DFT results

Q: What does r²SCAN give for an H atom (of a hydroxyl; nearest O at 0.971 and 2.37 Å; its O has Zn at 2.19 Å (which has 4 O), In at 2.20 Å (5 O), In at 2.28 Å (6 O)) at an O vacancy holding two H (charge +2; as one H on metal and a hydroxyl; the missing O was bonded to 1 In and 2 Ga; nearest metals Ga at 1.7 Å, In at 2.2 Å, Ga at 2.5 Å, Zn at 3.0 Å and Ga at 3.5 Å) in InGaZnO4 in a low-density amorphous state at 5.53 g/cm³ (remark: such values missed their lab check, which had only other elements; a learned potential made the glass)?
A: The quadrupole coupling C_Q of ²H is 0.287 MHz and the field-gradient asymmetry η is 0.04.

Task: estimate the r²SCAN result for an H atom (of a hydroxyl; nearest O at 0.998 and 1.61 Å; its O has Zn at 1.94 Å (which has 4 O), Zn at 1.98 Å (4 O), Zn at 2.16 Å (4 O)) at interstitial H (charge +1; as a hydroxyl; nearest metals Zn at 2.2 Å, Zn at 2.4 Å, Ga at 2.4 Å, Zn at 2.5 Å and Zn at 2.5 Å) in amorphous indium gallium zinc oxide with an atomic ratio of In:Ga:Zn = 1:3:2 (remark: such values missed their lab check, which had only other elements; a learned potential made the glass).
Answer: quadrupole coupling C_Q of ²H 0.194 MHz and field-gradient asymmetry η 0.02

Q: What does r²SCAN give for an H atom (neighbours Zn at 1.72 Å (which has 3 O), Ga at 1.73 Å (4 O); nearest O at 2.50 and 2.65 Å) at an O vacancy holding two H (charge 0; as two H on metals; the missing O was bonded to 1 In, 1 Ga and 2 Zn; nearest metals Zn at 1.9 Å, Ga at 1.9 Å, Zn at 2.2 Å, In at 2.8 Å and Ga at 3.4 Å) in amorphous indium gallium zinc oxide with an atomic ratio of In:Ga:Zn = 3:1:2 (remark: such values missed their lab check, which had only other elements; a learned potential made the glass)?
A: The quadrupole coupling C_Q of ²H is 0.059 MHz and the field-gradient asymmetry η is 0.43.

Task: estimate the HSE06 on r2SCAN geometries result for an H atom (neighbours In at 1.87 Å (which has 5 O), In at 1.90 Å (5 O); nearest O at 2.52 and 2.54 Å) at interstitial H (charge -1; as H on metal; nearest metals In at 1.9 Å, In at 1.9 Å, In at 2.8 Å, Zn at 3.0 Å and Zn at 3.2 Å) in amorphous In-Ga-Zn oxide (In:Ga:Zn = 5:1:6) (remark: such values missed their lab check, which had only other elements; a learned potential made the glass; usually not the lowest form at this charge).
Answer: quadrupole coupling C_Q of ²H 0.076 MHz and field-gradient asymmetry η 0.01

Task: estimate the LAK on r2SCAN geometries result for an H atom (neighbours Zn at 1.70 Å (which has 3 O), In at 2.15 Å (5 O), In at 2.24 Å (5 O); nearest O at 2.68 and 2.70 Å) at an O vacancy holding two H (charge +2; as one H on metal and a hydroxyl; the missing O was bonded to 3 In and 1 Zn; nearest metals Zn at 1.9 Å, In at 2.2 Å, In at 2.2 Å, In at 2.7 Å and Zn at 3.3 Å) in amorphous In-Zn oxide (In:Zn = 1:1) (remark: such values missed their lab check, which had only other elements; a learned potential made the glass; the structure isn't a minimum in HSE06).
Answer: quadrupole coupling C_Q of ²H 0.038 MHz and field-gradient asymmetry η 0.54

Q: What does HSE06 on r2SCAN geometries give for an H atom (neighbours Zn at 1.56 Å (which has 3 O); nearest O at 2.62 and 2.67 Å) at interstitial H (charge -1; as H on metal; nearest metals Zn at 1.6 Å, Ga at 2.4 Å, Zn at 2.8 Å, Zn at 2.9 Å and Zn at 3.0 Å) in amorphous In-Ga-Zn oxide (In:Ga:Zn = 1:3:6) (remark: such values missed their lab check, which had only other elements; a learned potential made the glass; usually not the lowest form at this charge)?
A: The quadrupole coupling C_Q of ²H is 0.072 MHz and the field-gradient asymmetry η is 0.02.

Q: What does LAK on r2SCAN geometries give for an H atom (of a hydroxyl; nearest O at 0.980 and 2.12 Å; its O has Ga at 1.93 Å (which has 4 O), In at 2.23 Å (6 O)) at interstitial H (charge +1; as a hydroxyl; nearest metals Ga at 2.5 Å, In at 2.7 Å, Ga at 2.9 Å, Ga at 3.2 Å and In at 3.2 Å) in amorphous In-Ga oxide (In:Ga = 3:1) (remark: such values missed their lab check, which had only other elements; a learned potential made the glass)?
A: The quadrupole coupling C_Q of ²H is 0.252 MHz and the field-gradient asymmetry η is 0.05.

Task: estimate the HSE06 on r2SCAN geometries result for an H atom (of a hydroxyl; nearest O at 0.969 and 2.33 Å; its O has Ga at 1.85 Å (which has 4 O), In at 2.22 Å (6 O)) at interstitial H (charge +1; as a hydroxyl; nearest metals Ga at 2.5 Å, In at 2.7 Å, Ga at 2.8 Å, In at 3.1 Å and Ga at 3.2 Å) in amorphous indium gallium zinc oxide with an atomic ratio of In:Ga:Zn = 1:4:1 (remark: such values missed their lab check, which had only other elements; a learned potential made the glass).
Answer: quadrupole coupling C_Q of ²H 0.288 MHz and field-gradient asymmetry η 0.08

Task: estimate the HSE06 on r2SCAN geometries result for an H atom (neighbours Ga at 1.69 Å (which has 3 O), In at 2.03 Å (5 O); nearest O at 2.53 and 2.61 Å) at an O vacancy holding one H (charge -1; as H on metal; the missing O was bonded to 1 In and 2 Ga; nearest metals Ga at 1.8 Å, In at 2.1 Å, Ga at 2.7 Å, In at 3.2 Å and Zn at 3.3 Å) in amorphous In-Ga-Zn oxide (In:Ga:Zn = 2:1:1) (remark: such values missed their lab check, which had only other elements; a learned potential made the glass; it may ionize in a larger cell; metals trap two of the electrons, and in HSE06 such forms are almost never as stable as charge +1; includes a lasting rearrangement of the glass).
Answer: quadrupole coupling C_Q of ²H 0.046 MHz and field-gradient asymmetry η 0.56

Task: estimate the HSE06 on r2SCAN geometries result for an H atom (neighbours Zn at 1.63 Å (which has 3 O), Zn at 1.66 Å (3 O); nearest O at 2.49 and 2.58 Å) at interstitial H (charge -1; as H on metal; nearest metals Zn at 1.6 Å, Zn at 1.7 Å, Zn at 2.9 Å, In at 2.9 Å and Ga at 3.0 Å) in amorphous In-Ga-Zn oxide (In:Ga:Zn = 5:1:3) (remark: such values missed their lab check, which had only other elements; a learned potential made the glass; usually not the lowest form at this charge).
Answer: quadrupole coupling C_Q of ²H 0.094 MHz and field-gradient asymmetry η 0.12

Q: What does r²SCAN give for an H atom (neighbours In at 1.71 Å (which has 3 O), In at 1.98 Å (5 O); nearest O at 2.24 and 2.87 Å) at interstitial H (charge -1; as H on metal; nearest metals In at 1.7 Å, In at 2.0 Å, Ga at 3.2 Å, Ga at 3.5 Å and In at 3.5 Å) in amorphous In-Ga oxide (In:Ga = 1:1) (remark: such values missed their lab check, which had only other elements; a learned potential made the glass; usually not the lowest form at this charge; includes a lasting rearrangement of the glass)?
A: The quadrupole coupling C_Q of ²H is 0.072 MHz and the field-gradient asymmetry η is 0.30.

Task: estimate the r²SCAN result for an H atom (neighbours Zn at 1.61 Å (which has 3 O), In at 2.11 Å (5 O), In at 2.33 Å (4 O); nearest O at 2.73 and 2.84 Å) at an O vacancy holding one H (charge -1; as H on metal; the missing O was bonded to 2 In and 1 Zn; nearest metals Zn at 1.8 Å, In at 2.1 Å, In at 2.3 Å, In at 3.3 Å and In at 3.4 Å) in amorphous indium gallium zinc oxide with an atomic ratio of In:Ga:Zn = 2:1:3 (remark: such values missed their lab check, which had only other elements; a learned potential made the glass; metals trap two of the electrons, and in HSE06 such forms are almost never as stable as charge +1; includes a lasting rearrangement of the glass).
Answer: quadrupole coupling C_Q of ²H 0.053 MHz and field-gradient asymmetry η 0.55

Q: What does r²SCAN give for an H atom (of a hydroxyl; nearest O at 1.016 and 1.58 Å; its O has Ga at 1.87 Å (which has 4 O), In at 2.17 Å (6 O)) at interstitial H (charge +1; as a hydroxyl; nearest metals Ga at 2.3 Å, In at 2.5 Å, Ga at 2.7 Å, Ga at 2.8 Å and In at 3.1 Å) in amorphous In-Ga oxide (In:Ga = 1:2) (remark: such values missed their lab check, which had only other elements; a learned potential made the glass)?
A: The quadrupole coupling C_Q of ²H is 0.161 MHz and the field-gradient asymmetry η is 0.13.

Task: estimate the r²SCAN result for an H atom (of a hydroxyl; nearest O at 1.008 and 1.67 Å; its O has In at 2.19 Å (which has 5 O), In at 2.24 Å (6 O), In at 2.32 Å (3 O)) at interstitial H (charge -1; as a hydroxyl; nearest metals In at 2.4 Å, In at 2.6 Å, In at 2.6 Å, In at 2.9 Å and In at 3.0 Å) in amorphous In-Zn oxide (In:Zn = 5:1) (remark: such values missed their lab check, which had only other elements; a learned potential made the glass; it may ionize in a larger cell; metals trap two of the electrons, and in HSE06 such forms are almost never as stable as charge +1; includes a lasting rearrangement of the glass).
Answer: quadrupole coupling C_Q of ²H 0.177 MHz and field-gradient asymmetry η 0.12

Q: What does HSE06 on r2SCAN geometries give for an H atom (neighbours Ga at 1.59 Å (which has 3 O), In at 2.17 Å (5 O); nearest O at 2.72 and 2.76 Å) at an O vacancy holding one H (charge +1; as H on metal; the missing O was bonded to 2 In, 1 Ga and 1 Zn; nearest metals Ga at 1.9 Å, In at 2.4 Å, In at 2.5 Å, Zn at 2.6 Å and In at 3.4 Å) in amorphous indium gallium zinc oxide with an atomic ratio of In:Ga:Zn = 3:1:1 (remark: such values missed their lab check, which had only other elements; a learned potential made the glass)?
A: The quadrupole coupling C_Q of ²H is 0.084 MHz and the field-gradient asymmetry η is 0.04.

Task: estimate the r²SCAN result for an H atom (neighbours In at 1.92 Å (which has 5 O), In at 1.98 Å (5 O); nearest O at 2.46 and 2.51 Å) at interstitial H (charge -1; as H on metal; nearest metals In at 1.9 Å, In at 2.0 Å, Ga at 2.8 Å, Ga at 3.0 Å and In at 3.1 Å) in amorphous In-Ga-Zn oxide (In:Ga:Zn = 10:1:1) (remark: such values missed their lab check, which had only other elements; a learned potential made the glass; usually not the lowest form at this charge).
Answer: quadrupole coupling C_Q of ²H 0.031 MHz and field-gradient asymmetry η 0.87